Calculated properties

At the r2SCAN level, Ag2Au3Sn2 [P-1] shows a reflectance (450 nm) of 65 %, a reflectance (550 nm) of 66 %, a reflectance (633 nm) of 66 % and a reflectance (650 nm) of 66 %. At the r2SCAN+rVV10 level, RuV5Te12 [C2/m] shows a site moments (Ru) of 0.07 μB. According to r2SCAN+rVV10, PbTe (lead telluride) [Cm] has an electron density of states mass of 0.48 m_e, an effective density of conduction states at 300 K of 8.4e+18 per cm³, a distance to the next conduction band of 1.20 eV, a hole mass of 0.52 m_e, a hole density of states mass of 1.8 m_e and an effective density of valence states at 300 K of 6.1e+19 per cm³. As measured, PbTe (halite, Fm-3m) has a hole mass of 0.14 m_e (density-of-states). According to r2SCAN shifted to the HSE06 gap, Na4ZnO3 [Cc] has a refractive index at long wavelengths of 1.70, an electronic permittivity of 2.87, a refractive index at 589 nm of 1.77, a birefringence at long wavelengths of 0.061, a birefringence at 589 nm of 0.089 and a Abbe number of 9.3. At the r2SCAN+rVV10 level, C20H20N4O18Tb2 [P-1] shows a mean Bader basin volume (N) of 13.7 Å³, a mean Bader basin volume (H) of 3.1 Å³, a mean Bader basin volume (Tb) of 13.3 Å³, a mean Bader basin volume (C) of 7.7 Å³ and a mean Bader basin volume (O) of 16.0 Å³. According to r2SCAN, Cu3MoS4 [P-43m] (remark: metallic, and in good metals electrons carry most of the heat) has a bulk over shear modulus of 2.41, a longitudinal sound speed of 3.93 km/s, a transverse sound speed of 2.03 km/s, a mean sound speed of 2.28 km/s, a Debye temperature of 249 K and a minimum lattice thermal conductivity of 0.60 W/(m K). At the r2SCAN+rVV10 level, RbAg2SbS4 [P3221] shows a shear modulus of 14.2 GPa, a Young's modulus of 37.8 GPa, a Poisson ratio of 0.33, a density of 4.36 g/cm³, a hydrostatic bulk modulus of 37.5 GPa and a universal anisotropy index of 0.03. According to r2SCAN, MnPdPt2 [I4/mmm] has a mean interband ε2 from 800 to 2500 nm of 53. At the r2SCAN level, PtZnSi [Pnma] shows a states at the Fermi level per eV per atom of its element (Pt 5d) of 0.16, a states at the Fermi level per eV per atom of its element (Zn 3d) of 0.010 and a states at the Fermi level per eV per atom of its element (Si 3p) of 0.23. At the r2SCAN+rVV10 level, SnICl [Pnma] shows a bulk over shear modulus of 1.50, a longitudinal sound speed of 2.49 km/s, a transverse sound speed of 1.48 km/s, a mean sound speed of 1.64 km/s, a Debye temperature of 154 K and a minimum lattice thermal conductivity of 0.30 W/(m K). At the r2SCAN+rVV10 level, ScSe2S [Cmcm] shows an absorption of a small sphere in water (400 to 700 nm) of 19 μm²/μm³ and an absorption of a small sphere in water (700 to 1350 nm) of 0.81 μm²/μm³. According to r2SCAN+rVV10, BaSrMgAs2 [Cmc21] has a shear modulus of 26.5 GPa, a Young's modulus of 65.5 GPa, a Poisson ratio of 0.24, a density of 4.40 g/cm³, a hydrostatic bulk modulus of 40.1 GPa and a universal anisotropy index of 0.55. At the r2SCAN level, Na3U2NpN6 [C2/m] shows a states at Fermi level with spin-orbit coupling of 0.38 per eV per atom. At the r2SCAN+rVV10 shifted to the HSE06 gap level, ErBr3 (erbium bromide) [C2/m] (remark: 4f levels left out) shows an onset of direct absorption at 1 per μm of 5.32 eV, a calculated onset above band gap of 0.40 eV, an onset of direct absorption at 10 per μm of 5.54 eV, a direct absorption at 589 nm of 0.00 per μm and an efficiency of an ideal solar cell 0.5 μm thick by direct absorption of 0.0 %. At the r2SCAN level, La4ZnIn2 [R-3m] shows a resistivity times mean free path along worst axis of 66.1 ×10⁻¹⁶ Ω m². According to r2SCAN, Pd8As2S [C2/m] has a field gradient Vzz (As) of -3.32 ×10²¹ V/m², a field gradient's asymmetry (As) of 0.90, a quadrupole coupling size (As) of 24.9 MHz, a highest NQR line (As) of 14.0 MHz, a field gradient Vzz (S) of -2.60 ×10²¹ V/m² and a field gradient's asymmetry (S) of 0.51.